First-principles data

r2SCAN+D4 gives a bismuth-for-sulfur substitution (site 1 of 2) in monoclinic Cu2CdSiS3Te (#8) (1 in 12) a substitutional energy of 2.82 eV.

r2SCAN predicts that monoclinic La8Sb3As2S3 (#12) has an atomic volume of 30.4 Å^3/atom.

HSE06 gives the (110) surface plane of cubic K2YO6I (#225) (5.8 Å film) a surface energy of 1.13 J m-2.

r2SCAN predicts that tetragonal HgZn2Te3 (#119) has an atomic volume of 30.7 Å^3/atom.

r2SCAN predicts that a gallium-for-aluminum substitution (next to 12 Ti) in monoclinic Ti8Al3 (#12) (1 in 9) has a substitutional energy of -0.28 eV.

r2SCAN predicts that the (010) surface plane of monoclinic Cs2K2OsO4 (#12) (9.6 Å film) has a surface energy of 0.51 J m-2.

r2SCAN predicts that tetragonal Co4AlSi3Ge4 (#121) has a density of states within about 0.4 eV of the Fermi energy of 0.482 states/eV per atom and a formation energy referenced to the P4/nmm phases of CoSiGe and CoAlGe of -8.659 meV atom⁻¹.

MACE-MPA-0 (machine-learned potential) gives a silver-for-zinc substitution in tetragonal MgZn2Al2 (#139) (1 in 10) a substitutional energy of -0.12 eV.

PBEsol predicts that the (010) surface of Ca6S5 (C2/m) (6.0 Å film) has a conduction band minimum below the vacuum level of 2.56 eV.

HSE03 predicts that the (110) surface plane of tetragonal Ca3SnSe4 (#123) (11.8 Å film) has a calculated min. direct gap of 1.851 eV.

HSE06 gives a neutral O interstitial in SnGe6STe6 (Cm) (42-atom cell) a calculated largest spacing between adjacent energy levels near the Fermi level of 0.569 eV and a calculated energy gap between occupied and unoccupied states of 0.030 eV.

MACE-MPA-0 (machine-learned potential) predicts that hexagonal Hf4AlC2Se (#187) has a K_0 of 155 GPa.

r2SCAN+rVV10 predicts that an aluminum-for-gallium substitution in hexagonal Mo3GaSe3 (#176) (1 in 4) has a calculated energy gap between occupied and unoccupied states of 0.000 eV.

r2SCAN-L gives Tl4SSe (P-1) a density of states within about 0.4 eV of the Fermi energy of 0.073 states/eV per atom.

r2SCAN+D3(BJ) gives the (100) surface of Cs2CdGeTe4 (I-42m) (18.0 Å film) a surface energy of 0.28 J m-2.

r2SCAN predicts that tetragonal ScNb2Rh9 (#123) has a ΔE_f of -0.61 eV per atom.